When BaCaHfTiO6 (space group I-4) (-4.5% biaxial strain in the (001) plane, other dimensions held) is calculated with DFT (LDA), the mean distance to the nearest neighbour is 2.029 Å, the shortest distance from Ti to its first shell of neighbours is 1.883 Å and the longest distance from Ti to its first shell of neighbours is 1.970 Å.
When MgZnSe2 (space group P4/mmm) (+6.75% shear strain between [110] and [001]) is calculated with DFT-PBE, the mean distance to the nearest neighbour is 2.721 Å, the shortest distance from Zn to its first shell of neighbours is 2.721 Å and the longest distance from Zn to its first shell of neighbours is 2.725 Å.
When trigonal HgS2Sb (space group P3m1) (cell parameters taken from HgSbSe2) is calculated with DFT-PBE, the mean distance to the nearest neighbour is 2.653 Å and the mean distance from the S site to its 4 nearest neighbours is 2.861 Å.
We ran DFT-PBE on Ti2CSn (space group P63/mmc) (on the lattice of Hf2CSn) and found that its mean distance to the nearest neighbour is 2.458 Å and its mean distance from the Ti site to its 3 nearest neighbours is 2.214 Å.
We ran DFT-PBE on monoclinic Re2TaTi (space group P2/m) (-1.5% biaxial strain in (001), no Poisson relaxation) and found that its mean distance to the nearest neighbour is 2.658 Å, its shortest distance from Ti to its first shell of neighbours is 2.650 Å and its longest distance from Ti to its first shell of neighbours is 2.772 Å.
We ran DFT-PBE on orthorhombic Pt3Sc2Si2 (space group Pbam) (+2.25% biaxial strain in (010), no Poisson relaxation) and found that its mean distance to the nearest neighbour is 2.571 Å, its shortest distance from Pt to its first shell of neighbours is 2.435 Å and its longest distance from Pt to its first shell of neighbours is 2.577 Å.
We ran DFT-PBEsol on orthorhombic HfO6Sr2Zr (space group Pmm2) (cell parameters taken from Sr2HfTiO6) and found that its mean distance to the nearest neighbour is 2.115 Å and its mean distance from the Zr site to its 6 nearest neighbours is 2.017 Å.
We ran rev-vdW-DF2 on trigonal MoSTe3Ti (space group P3m1) (cell parameters taken from WMoSTe3) and found that its mean distance to the nearest neighbour is 2.625 Å and its mean distance from the Ti site to its 6 nearest neighbours is 2.600 Å.
When monoclinic S4Se4Sn3Ti (space group C2/m) (uniaxial strain ∥ [001]: +2.4%, transverse dimensions constant) is calculated with DFT-r2SCAN, the mean distance to the nearest neighbour is 2.569 Å, the shortest distance from S to its first shell of neighbours is 2.480 Å and the longest distance from S to its first shell of neighbours is 2.618 Å.
When Sn2SeS (space group P4/mmm) (on the lattice of Pb2SeS) is calculated with DFT-PBEsol, the mean distance to the nearest neighbour is 2.999 Å and the mean distance from the Sn site to its 6 nearest neighbours is 3.001 Å.
We ran rev-vdW-DF2 on 2H-tungsten telluride and found that its mean distance to the nearest neighbour is 2.737 Å, its lattice constant a is 3.536 Å, its lattice constant c is 14.12 Å and its mean distance from the Te site to its 3 nearest neighbours is 2.737 Å.
We ran DFT-PBE on a freestanding sheet of MoO6Re and found that its mean distance to the nearest neighbour is 1.811 Å, its height between the outermost atoms is 6.318 Å, its lattice constant a is 3.760 Å, its lattice constant b is 3.784 Å and its mean distance from the Re site to its 5 nearest neighbours is 1.870 Å.
When ZrTaNb2N4 (space group P3m1) (+2.4% biaxial strain in the (0001) plane, other dimensions held) is calculated with DFT-r2SCAN, the mean distance to the nearest neighbour is 2.242 Å, the shortest distance from N to its first shell of neighbours is 2.213 Å and the longest distance from N to its first shell of neighbours is 2.316 Å.
When cubic INa3O (space group Pm-3m) (+2.4% biaxial strain in (001), no Poisson relaxation) is calculated with DFT-PBE, the mean distance to the nearest neighbour is 2.597 Å, the shortest distance from Na to its first shell of neighbours is 2.369 Å and the longest distance from Na to its first shell of neighbours is 2.426 Å.
We ran DFT-PBE on ZnGeN2 (space group P3m1) (on the lattice of ZnSiN2) and found that its mean distance to the nearest neighbour is 1.841 Å.
When WMoS2Te2 (space group P3m1) (+1.6% uniaxial strain along [1-100], other dimensions held) is calculated with rev-vdW-DF2, the mean distance to the nearest neighbour is 2.534 Å, the shortest distance from Mo to its first shell of neighbours is 2.438 Å and the longest distance from Mo to its first shell of neighbours is 2.728 Å.
We ran DFT-PBEsol on BaSrHf2O6 (space group P4/mmm) (+1.5% biaxial strain in the (110) plane, other dimensions held) and found that its mean distance to the nearest neighbour is 2.245 Å, its shortest distance from Hf to its first shell of neighbours is 2.063 Å and its longest distance from Hf to its first shell of neighbours is 2.123 Å.
We ran DFT-PBEsol on cubic Co4MoTi (space group F-43m) (uniaxial strain ∥ [111]: +1.5%, transverse dimensions constant) and found that its mean distance to the nearest neighbour is 2.448 Å, its shortest distance from Co to its first shell of neighbours is 2.307 Å and its longest distance from Co to its first shell of neighbours is 2.348 Å.
We ran DFT (LDA) on orthorhombic B2CoFe2Pt (space group Fmm2) (cell parameters taken from Fe2CoNiB2) and found that its mean distance to the nearest neighbour is 2.064 Å and its mean distance from the Pt site to its 15 nearest neighbours is 2.422 Å.
When orthorhombic MoSe8W3 (space group Pmm2) (uniaxial strain ∥ [010]: +3%, transverse dimensions constant) is calculated with PBE+D3(BJ), the mean distance to the nearest neighbour is 2.536 Å, the shortest distance from W to its first shell of neighbours is 2.533 Å and the longest distance from W to its first shell of neighbours is 2.539 Å.
When tetragonal O6PbSrTi2 (space group P4/mmm) (cell parameters taken from SrPbSn2O6) is calculated with DFT-PBE, the mean distance to the nearest neighbour is 2.222 Å and the mean distance from the Ti site to its 6 nearest neighbours is 2.058 Å.
We ran DFT-PBE on rhombohedral BaSrTi2O6 (BST50) (space group R3m) (-3% biaxial strain in (0001), no Poisson relaxation) and found that its mean distance to the nearest neighbour is 2.062 Å, its shortest distance from Ti to its first shell of neighbours is 1.895 Å and its longest distance from Ti to its first shell of neighbours is 1.896 Å.
We ran DFT-PBE on Ag3CuI4 (space group P-43m) (+2.4% biaxial strain in the (110) plane, other dimensions held) and found that its mean distance to the nearest neighbour is 2.771 Å, its shortest distance from Ag to its first shell of neighbours is 2.905 Å and its longest distance from Ag to its first shell of neighbours is 2.918 Å.
We ran DFT-r2SCAN on tetragonal AsIn2N (space group P-4m2) (-3% biaxial strain in (001), no Poisson relaxation) and found that its mean distance to the nearest neighbour is 2.285 Å, its shortest distance from In to its first shell of neighbours is 2.204 Å and its longest distance from In to its first shell of neighbours is 2.204 Å.
When orthorhombic FeNiPdPt (space group Pmmm) (+1.5% biaxial strain in (010), no Poisson relaxation) is calculated with DFT-PBEsol, the mean distance to the nearest neighbour is 2.638 Å, the shortest distance from Fe to its first shell of neighbours is 2.638 Å and the longest distance from Fe to its first shell of neighbours is 2.705 Å.
We ran PBE+D3(BJ) on brucite H2MgO2 (space group P-3m1) (strained +2.25% in shear between [0001] and [1-100]) and found that its mean distance to the nearest neighbour is 1.196 Å, its shortest distance from Mg to its first shell of neighbours is 2.093 Å and its longest distance from Mg to its first shell of neighbours is 2.098 Å.
We ran PBE+D3(BJ) on HfSSe (space group P3m1) (-4.5% uniaxial strain along [0001], other dimensions held) and found that its mean distance to the nearest neighbour is 2.571 Å, its shortest distance from Hf to its first shell of neighbours is 2.527 Å and its longest distance from Hf to its first shell of neighbours is 2.658 Å.
When rhombohedral Ge4Si3Sn3 (space group R3m) (strained +3.6% in shear between [1-100] and [0001]) is calculated with DFT-PBEsol, the mean distance to the nearest neighbour is 2.497 Å, the shortest distance from Si to its first shell of neighbours is 2.383 Å and the longest distance from Si to its first shell of neighbours is 2.595 Å.
When hexagonal MoSeTe (space group P-6m2) (+2.4% biaxial strain in (0001), no Poisson relaxation) is calculated with rev-vdW-DF2, the mean distance to the nearest neighbour is 2.657 Å, the shortest distance from Se to its first shell of neighbours is 2.587 Å and the longest distance from Se to its first shell of neighbours is 2.587 Å.
We ran DFT-PBEsol on cubic GeNiTi (space group F-43m) (cell parameters taken from TiNiSn) and found that its mean distance to the nearest neighbour is 2.542 Å and its mean distance from the Ge site to its 4 nearest neighbours is 2.542 Å.
We ran DFT-PBEsol on orthorhombic Fe2MnPd4Pt5 (space group Pmm2) (uniaxial strain ∥ [010]: +2%, transverse dimensions constant) and found that its mean distance to the nearest neighbour is 2.709 Å, its shortest distance from Pd to its first shell of neighbours is 2.697 Å and its longest distance from Pd to its first shell of neighbours is 2.771 Å.
When tetragonal F2SSn (space group P4/mmm) is calculated with DFT-r2SCAN (remark: doubtful), the mean distance to the nearest neighbour is 2.156 Å, the lattice constant a is 4.165 Å and the mean distance from the Sn site to its 4 nearest neighbours is 2.082 Å.